Computed values

formula  case  method  remark  core-level Ga 2p binding-energy shift (relative to its element's mean in the defect-free film) [eV]
amorphous In-Ga-Zn oxide (In:Ga:Zn = 1:2:1)  Ga atom (neighbours O at 1.88, 1.88, 1.95, 2.02 and 2.08 Å; nearest metal Ga at 2.78 Å; 3.63 Å from the defect) at an O vacancy (charge +2; the missing O was bonded to 1 In and 3 Ga; nearest metals In at 2.0 Å, Ga at 2.3 Å, Ga at 2.3 Å, Ga at 2.6 Å and Ga at 3.4 Å)  HSE06 ΔSCF on r2SCAN geometries  not checked against measurements; a learned potential made the glass; includes a lasting rearrangement of the glass; without the cell's charged background, about 0.2 eV higher per unit of positive charge  0.56